Simulation summary

atomic Cl adsorbed on amorphous Al2O3 with 7.2 F per nm², coverage of 0.90 nm⁻²; ωB97M-V//r2SCAN+rVV10 (remark: not checked against measurements; one small patch, and a learned potential made the glass; the surface is metastable, as it has a lower form; a bond of the surface opens); adsorption energy (negative if bound) -0.57 eV; adsorption energy (against half a free Cl2 molecule) 0.68 eV
atomic I adsorbed on α-cristobalite SiO2(101) with 4.9 single silanols per nm², coverage 0.61 per nm²; r2SCAN+rVV10 (remark: this method missed its lab check); adsorption energy (negative if bound) -0.37 eV; adsorption energy (against half a free I2 molecule) 0.67 eV
graphene-adsorbed F2 (free-standing sheet, no substrate), 0.77 intact molecules per nm²; RPBE-D3//r2SCAN+rVV10 (remark: not checked against measurements; at best metastable, as a reacted form is lower in r2SCAN+rVV10); adsorption energy (negative if bound) -0.37 eV
TiCl4 adsorbed on Ge(100)-(2×1) with one OH and one H per dimer, all OH on the same side of the row, 0.78 intact molecules per nm²; r2SCAN+rVV10 (remark: not checked against measurements); adsorption energy (negative if bound) -1.20 eV
cyclo[C(CH2CH3)(SiI3)CHCHCHCH] adsorbed on Ni/Si-terminated NiSi(111); r2SCAN+rVV10//rev-vdW-DF2 (remark: the same calculation in rev-vdW-DF2 missed its lab check); adsorption energy (negative if bound) -2.14 eV; formation energy (against CH4(g), SiH4(g), HI(g) and H2(g)) 3.73 eV
SiHMe3 adsorbed on Si(110), with one H on each top Si atom, 0.80 intact molecules per nm²; rev-vdW-DF2//r2SCAN+rVV10 (remark: not checked against measurements); adsorption energy (negative if bound) -0.28 eV
CH4 adsorbed on Mo(110) precovered with 7.1 CH3 per nm², 1.12 nm² cell; r2SCAN+rVV10//rev-vdW-DF2 (remark: the same calculation in rev-vdW-DF2 missed its lab check on clean surfaces); adsorption energy (negative if bound) -0.16 eV; change in adsorption energy from the clean surface (positive if weaker) 0.00 eV
Hf(OMe)4 adsorbed on amorphous Si2N2O with 1.7 NH2, 3.4 OH and 3.4 NH per nm², 0.85 intact molecules per nm²; RPBE-D3//r2SCAN+rVV10 (remark: not checked against measurements; one small patch, and a learned potential made the glass; counts from the monomer, though the vapour can be largely dimers; the surface is metastable, as it has a lower form); adsorption energy (negative if bound) -1.33 eV
atomic N adsorbed on bare Si0.5Ge0.5(100), with buckled dimers (p(2×2)), coverage of 0.82 nm⁻²; HSE06-D3//r2SCAN+rVV10 (remark: the same calculation in r2SCAN+rVV10 missed its lab check; the gap nearly closes, so it's sensitive to the cell and method; one random arrangement of the alloy; a bond of the surface opens); adsorption energy (negative if bound) -5.03 eV; adsorption energy (against half a free N2 molecule) -0.12 eV
XeF2(ads) on surface-fluorinated wurtzite-structure ZnO(10-10) with 11.9 F per 100 Å², 0.75 intact molecules per nm²; rev-vdW-DF2//r2SCAN+rVV10 (remark: not checked against measurements; the surface is metastable, as it has a lower form; at best metastable, as a reacted form is lower in r2SCAN+rVV10); adsorption energy (negative if bound) -0.52 eV
MoO2Cl2 adsorbed on aminated monoclinic HfO2(001), with 3.8 bridging NH2 and 3.8 bridging OH per nm², coverage 0.95 per nm², intact; r2SCAN+rVV10 (remark: not checked against measurements; the surface is metastable, as it has a lower form); adsorption energy (negative if bound) -1.93 eV
SiH2(NEt2)2 adsorbed on hydroxylated anatase TiO2(001), with 4.7 terminal OH per nm², 0.39 intact molecules per nm²; rev-vdW-DF2//r2SCAN+rVV10 (remark: not checked against measurements; the real surface's reconstruction is left out; at best metastable, as a reacted form is lower in r2SCAN+rVV10); adsorption energy (negative if bound) -0.69 eV
Hf(MeCp)2Me(OMe) adsorbed on TiN(111), with a full layer of NH in the places of the next N, 0.68 intact molecules per nm²; rev-vdW-DF2 (remark: not checked against measurements; an idealized termination); adsorption energy (negative if bound) -0.72 eV
H2O2 adsorbed on the Cu(111) surface; rev-vdW-DF2 (remark: this method missed its lab check); adsorption energy (negative if bound) -0.38 eV; formation energy (against H2O(g) and H2(g)) 3.06 eV
HCl/H(1 ML, fcc)/Ru(0001), 0.99 intact molecules per nm²; vdW-DF2 (remark: not checked against measurements); adsorption energy (negative if bound) -0.15 eV
SiH3N(CH3)2 adsorbed on Si-terminated TiSi(210) (axes b < c < a); RPBE//rev-vdW-DF2 (remark: the same calculation in rev-vdW-DF2 missed its lab check); adsorption energy (negative if bound) -0.42 eV; formation energy (against CH4(g), NH3(g), SiH4(g) and H2(g)) 1.71 eV
adsorption structure of HfCl4 on bare, non-hydroxylated β-Si3N4(10-10), 0.76 intact molecules per nm²; RPA@PBEsol//r2SCAN+rVV10 (remark: not checked against measurements; partly dissociated, with a bond stretched by over 18%; at best metastable, as a reacted form is lower in r2SCAN+rVV10); adsorption energy (negative if bound) -1.73 eV
HfCl4/NiO(100), clean surface, 0.73 intact molecules per nm²; r2SCAN+rVV10 (remark: not checked against measurements; no Hubbard U); adsorption energy (negative if bound) -2.96 eV
dicobalt hexacarbonyl tert-butylacetylene adsorbed on hydroxylated bixbyite Y2O3(111), with 3.1 bridging OH per nm², 0.52 intact molecules per nm²; r2SCAN+rVV10 (remark: not checked against measurements); adsorption energy (negative if bound) -1.97 eV
CH2CCH2(ads) on IrSi(011) (b < a < c setting) with outermost Si layer; RPBE//rev-vdW-DF2 (remark: the same calculation in rev-vdW-DF2 missed its lab check); adsorption energy (negative if bound) -0.93 eV; formation energy (against CH4(g) and H2(g)) 3.91 eV
SiCl3I* on Si-terminated t-WSi2(112); r2SCAN+rVV10//rev-vdW-DF2 (remark: the same calculation in rev-vdW-DF2 missed its lab check); adsorption energy (negative if bound) -0.54 eV; formation energy (against HCl(g), SiH4(g), HI(g) and H2(g)) -3.68 eV
AlMe3 adsorbed on GaN(10-10), with one NH2 on each top Ga and one H on each top N, 1.01 intact molecules per nm²; RPBE-D3//r2SCAN+rVV10 (remark: not checked against measurements; counts from the monomer, though the vapour can be largely dimers); adsorption energy (negative if bound) -1.39 eV
SiCl4/InP(110), clean surface, 0.68 intact molecules per nm²; RPBE-D3//r2SCAN+rVV10 (remark: the same calculation in r2SCAN+rVV10 missed its lab check; at best metastable, as a reacted form is lower in r2SCAN+rVV10); adsorption energy (negative if bound) -0.39 eV
H2 adsorbed on Si-terminated tetragonal MoSi2(112) precovered with 14.5 O per nm², 1.24 nm² cell; optB88-vdW//rev-vdW-DF2 (remark: the same calculation in rev-vdW-DF2 missed its lab check on clean surfaces; the surface itself rearranges; the layer has a lower arrangement that the search missed; may include a further rebuilding of the surface); adsorption energy (negative if bound) -0.12 eV; change in adsorption energy from the clean surface (positive if weaker) -0.04 eV
SiMe2(NMe2)2 adsorbed on bare Rh(111), 1.01 intact molecules per nm²; r2SCAN+rVV10 (remark: this method missed its lab check); adsorption energy (negative if bound) -2.13 eV
substrate-free MoS2 monolayer with sulfur vacancies on 1/16 of its top-face S sites and adsorbed PH3, 0.72 intact molecules per nm²; rev-vdW-DF2//r2SCAN+rVV10 (remark: not checked against measurements); adsorption energy (negative if bound) -0.24 eV
O2 adsorbed on Ir(111) precovered with 3.1 acac per nm², 1.61 nm² cell, acac: acetylacetonate; optB88-vdW//rev-vdW-DF2 (remark: the same calculation in rev-vdW-DF2 missed its lab check on clean surfaces; the layer rearranges into a lower form than its reference; an adsorbed state may be short-lived; the layer has a lower arrangement that the search missed; the search may have missed a lower arrangement of the layer); adsorption energy (negative if bound) -1.49 eV
CH3NCH2 adspecies on the Si termination of CoSi2(111); optB88-vdW//rev-vdW-DF2 (remark: the same calculation in rev-vdW-DF2 missed its lab check); adsorption energy (negative if bound) -1.47 eV; formation energy (against CH4(g), NH3(g) and H2(g)) 1.58 eV
Ni(iPr-amd)2 adsorbed on Al/Ni-terminated NiAl(110) precovered with 8.5 H per nm², 1.64 nm² cell, iPr-amd: N,N'-diisopropylacetamidinate; RPBE//rev-vdW-DF2 (remark: the same calculation in rev-vdW-DF2 missed its lab check on clean surfaces); adsorption energy (negative if bound) 1.94 eV
HF on rutile GeO2(110) with a fluorinated surface of 5.6 terminal and 5.6 bridging F per nm², 0.93 intact molecules per nm²; RPBE-D3//r2SCAN+rVV10 (remark: not checked against measurements; depends on the slab's thickness); adsorption energy (negative if bound) -0.22 eV